Calculated properties

r2SCAN run on Sr2N2Cl (C2/c, #15), neutral antisite chlorine on the nitrogen sublattice (Cl(N)), 30-atom cell, from the pure elements finished: defect formation energy = 0.59 eV
r2SCAN run on ordered In0.125Ga0.625Al0.25Sb (P1, #1), neutral antisite gallium on the aluminum sublattice (Ga(Al)) (site 1 of 2), 32-atom cell, from the pure elements finished: defect formation energy = 0.10 eV
MS-B86bl run on HfSnSe2Te2 (P-3m1, #164), neutral antisite tin on the selenium sublattice (Sn(Se)), 24-atom cell, from the pure elements (remark: doubtful: it includes the strain energy of another functional's geometry) finished: defect formation energy = 1.50 eV
r2SCAN run on Ge7S3SeTe3 (P1), neutral Se-on-S antisite (site 2 of 3), 70-atom cell, from the pure elements (remark: doubtful: it includes the strain energy of another functional's geometry) finished: defect formation energy = 0.06 eV
PET-OMAD-S (machine-learned potential) run on YRhBC (P4/nmm, #129), neutral rhodium interstitial (Rh(i)), 32-atom cell, from the pure elements finished: defect formation energy = 2.73 eV
SevenNet-0 (machine-learned potential) run on Ca2AuGa (P4/mmm, #123), neutral calcium vacancy (V(Ca)), 32-atom cell, from the pure elements finished: defect formation energy = 1.02 eV
r2SCAN run on TiNi5Cu2 (I4/mmm, #139), neutral nickel vacancy (V(Ni)) (next to 8 Ni and 4 Ti), 32-atom cell, from the pure elements finished: defect formation energy = 1.84 eV
r2SCAN run on Hf2WTiO8 (C2), neutral O vacancy (next to 2 Hf and 1 Ti), 36-atom cell, from the pure elements finished: defect formation energy = 6.49 eV
PET-OMAD-S (machine-learned potential) run on Ca6AgGa5 (Cmmm), neutral Ca vacancy (next to 2 Ag and 6 Ga), 36-atom cell, from the pure elements finished: defect formation energy = 1.50 eV
r2SCAN run on Sc10Ga3Sb3 (P-62m, #189), neutral antimony interstitial (Sb(i)), 32-atom cell, from the pure elements finished: defect formation energy = -0.81 eV
HSE06 run on Ta5VCN5 (P3m1), neutral Ta vacancy (site 4 of 5), 48-atom cell, from the pure elements (remark: doubtful: it includes the strain energy of another functional's geometry) finished: defect formation energy = 4.35 eV
HSE06 run on HfZrCTe (P63mc), neutral Te vacancy, 32-atom cell, from the pure elements (remark: doubtful: it includes the strain energy of another functional's geometry) finished: defect formation energy = 3.05 eV
rev-vdW-DF2 run on Ta5W6Mo (Immm, #71), neutral tungsten vacancy (V(W)) (next to 2 Mo and 6 Ta), 24-atom cell, from the pure elements (remark: doubtful: it includes the strain energy of another functional's geometry) finished: defect formation energy = 3.60 eV
rMS-RPBEl run on La2BiTe (I41/amd, #141), neutral antisite bismuth on the tellurium sublattice (Bi(Te)), 32-atom cell, from the pure elements (remark: doubtful: it includes the strain energy of another functional's geometry) finished: defect formation energy = 1.00 eV
HSE06 run on Cd4Zn3SeTe6 (R3m, #160), neutral antisite tellurium on the cadmium sublattice (Te(Cd)) (site 1 of 4), 42-atom cell, from the pure elements (remark: doubtful: it includes the strain energy of another functional's geometry) finished: defect formation energy = 2.72 eV
GAM run on CsCuAs (C2/m, #12), neutral antisite copper on the arsenic sublattice (Cu(As)), 36-atom cell, from the pure elements (remark: doubtful: it includes the strain energy of another functional's geometry) finished: defect formation energy = 1.61 eV
PBEsol run on InGa5AlSb7 (Cm, #8), neutral gallium vacancy (V(Ga)) (site 3 of 5), 28-atom cell, from the pure elements (remark: doubtful) finished: defect formation energy = 1.87 eV
HSE06 run on Ti3CuGa3 (C2/m), neutral Ga vacancy (next to 4 Ga and 7 Ti), 42-atom cell, from the pure elements (remark: doubtful: it includes the strain energy of another functional's geometry) finished: defect formation energy = 2.52 eV
r2SCAN+SOC run on Y2Ir3PdGa4 (P-4m2, #115), neutral gallium vacancy (V(Ga)) (site 1 of 3), 30-atom cell, from the pure elements finished: defect formation energy = 1.58 eV
r2SCAN run on Ti3Ta2NbRu6 (I4mm, #107), neutral antisite ruthenium on the titanium sublattice (Ru(Ti)) (site 3 of 3), 24-atom cell, from the pure elements finished: defect formation energy = 1.67 eV
AM05 run on TiCoSn (P63/mmc, #194), neutral antisite titanium on the cobalt sublattice (Ti(Co)), 36-atom cell, from the pure elements (remark: doubtful: it includes the strain energy of another functional's geometry) finished: defect formation energy = 0.32 eV
r2SCAN+SOC run on La3IrPd2Sn3 (P-62m), neutral Sn interstitial, 27-atom cell, from the pure elements (remark: doubtful: it includes the strain energy of another functional's geometry) finished: defect formation energy = 2.56 eV
r2SCAN run on HfZr12Zn3 (P4/mmm, #123), neutral interstitial carbon atom (C(i)), 32-atom cell, from the pure elements finished: defect formation energy = -1.57 eV
PET-OMat-S (machine-learned potential) run on CsNa2Bi (P-3m1), neutral Bi vacancy, 32-atom cell, from the pure elements finished: defect formation energy = 1.92 eV